Calculated properties

Q: What does r²SCAN give for Ga3Pt2Y2 (space group C2/m)?
A: The absorption of a small sphere in water (400 to 700 nm) is 19 μm²/μm³ and the absorption of a small sphere in water (700 to 1350 nm) is 5.3 μm²/μm³.

Q: What does r²SCAN give for Ba2Zn5Sn (space group Cmcm)?
A: The plasma frequency is 2.48 eV, the rms Fermi velocity is 3.23 ×10⁵ m/s, the resistivity times mean free path is 29.2 ×10⁻¹⁶ Ω m², the lowest plasma frequency is 2.15 eV, the highest plasma frequency is 2.85 eV and the resistivity times mean free path along best axis is 23.0 ×10⁻¹⁶ Ω m².

Q: What does r2SCAN+rVV10 give for C24H20N4 (space group I-42m)?
A: The hole mass (in the ab plane) is 19 m_e.

Q: What does r²SCAN give for Al3Ca3Ge2Zn (space group P-62m)?
A: The plasma frequency is 3.16 eV, the rms Fermi velocity is 4.98 ×10⁵ m/s, the resistivity times mean free path is 26.6 ×10⁻¹⁶ Ω m², the lowest plasma frequency is 2.97 eV, the highest plasma frequency is 3.25 eV and the resistivity times mean free path along best axis is 25.9 ×10⁻¹⁶ Ω m².

Q: What does r²SCAN give for K3Ba2AmO6 (space group C2/m)?
A: The energy above hull is 0.0 meV/atom, the cohesive energy is 4.53 eV/atom, the density is 5.29 g/cm³ and the formation energy with spin-orbit coupling is -2.420 eV/atom.

Task: estimate the r2SCAN shifted to the HSE06 gap result for NbO4Ta (space group C2/m).
Answer: refractive index at 589 nm (along b) 1.99, refractive index at 589 nm (at 14° from a) 2.10 and refractive index at 589 nm (at 36° from c) 3.51

Task: estimate the r²SCAN result for AsCaIr (space group I4_1md).
Answer: computed band gap with spin-orbit coupling 0.00 eV

Q: What does r²SCAN give for La2Pt3Sn (space group P6_3/mmc)?
A: The states at Fermi level with spin-orbit coupling is 0.77 per eV per atom.

Q: What does r²SCAN give for ScRuIn (space group I4mm)?
A: The elastic constant (C11) is 213 GPa, the elastic constant (C12) is 92.2 GPa, the elastic constant (C13) is 95.4 GPa, the elastic constant (C33) is 149 GPa, the elastic constant (C44) is 87.3 GPa and the elastic constant (C66) is 93.2 GPa.

Task: estimate the r²SCAN result for Al2Ca3Ge2 (space group Immm).
Answer: nearest neighbours (Al–Ge) 2.50 Å, nearest neighbours (Ca–Ge) 3.12 Å and nearest neighbours (Ca–Al) 3.16 Å

Q: What does r²SCAN give for CuLaNiZn (space group R3m)?
A: The mean Bader charge (La) is 1.37 e, the mean Bader charge (Ni) is -0.70 e, the mean Bader charge (Cu) is -0.56 e and the mean Bader charge (Zn) is -0.12 e.

Task: estimate the r²SCAN result for Pt6RhRu (space group C2/m).
Answer: elastic constant (C44) 120 GPa, elastic constant (C55) 84.0 GPa, elastic constant (C66) 114 GPa, elastic constant (C15) -24.7 GPa, elastic constant (C25) -4.0 GPa and elastic constant (C35) 17.9 GPa

Q: What does r²SCAN give for Cm5Ru2O12 (space group C2/m)?
A: The energy of formation is -2.8 eV per atom.

Q: What does r2SCAN+rVV10 give for Br2I2Te2 (space group P1)?
A: The distance to the next valence band is 0.28 eV.

Q: What does r²SCAN give for SrCa3Cu2 (space group C2/m)?
A: The mean Bader basin volume (Sr) is 27.2 Å³, the mean Bader basin volume (Ca) is 28.7 Å³ and the mean Bader basin volume (Cu) is 39.2 Å³.

Task: estimate the r²SCAN result for Au6Pd5Zn (space group Immm).
Answer: reflectance (450 nm) 52 %, reflectance (550 nm) 57 %, reflectance (633 nm) 60 % and reflectance (650 nm) 61 %

Q: What does r²SCAN give for Gd2MoO6 (space group I4_1/acd)?
A: The bulk over shear modulus is 2.43, the longitudinal sound speed is 5.14 km/s, the transverse sound speed is 2.65 km/s, the mean sound speed is 2.97 km/s, the Debye temperature is 372 K and the minimum lattice thermal conductivity is 1.0 W/(m K).

Q: What does HSE give for Br8CaCeNa2 (space group P2/m)?
A: The computed least direct gap is 1.76 eV and the computed band gap with spin-orbit coupling is 1.67 eV.

Q: What does r²SCAN give for AlPt2Ta (space group P4/mmm)?
A: The colour CIELAB (L*) is 75, the colour CIELAB (a*) is 4, the colour CIELAB (b*) is 6 and the colour CIELAB (C*) is 7.

Q: What does r2SCAN+rVV10 give for S2Se2Y3 (space group C2/m)?
A: The mean Bader basin volume (Y) is 15.1 Å³, the mean Bader basin volume (Se) is 34.8 Å³ and the mean Bader basin volume (S) is 32.5 Å³.

Task: estimate the r²SCAN result for As2NiY (space group P4/nmm).
Answer: reflectance (450 nm) 43 %, reflectance (550 nm) 49 %, reflectance (633 nm) 55 % and reflectance (650 nm) 56 %

Task: estimate the r²SCAN result for BCaGdO4 (space group Pnma).
Answer: electron density of states mass 0.66 m_e, effective density of conduction states at 300 K 1.3e+19 per cm³, distance to the next conduction band of its spin 0.28 eV, hole mass 3.7 m_e, hole density of states mass 4.3 m_e and effective density of valence states at 300 K 2.2e+20 per cm³

Task: estimate the r2SCAN+rVV10 result for BaI8Pb2Sr (space group P2/m).
Answer: quadrupole coupling size (Sr) 11.4 MHz, highest NQR line (Sr) 1.87 MHz, field gradient Vzz (Pb) -3.50 ×10²¹ V/m² and field gradient's asymmetry (Pb) 0.38

Q: What does r²SCAN give for BaGe2Ni2 (space group I4/mmm)?
A: The states at the Fermi level is 0.52 per eV per atom.